Simulation summary

[hybrid DFT (HSE06)] Ca2TaNbO4F2 [Pbcm]: computed Eg (direct) = 2.57 eV
[hybrid DFT (HSE06)] hafnium tin oxide HfSn3O8 [Pmmm]: computed Eg (direct) = 3.43 eV, computed band gap including spin-orbit coupling = 3.43 eV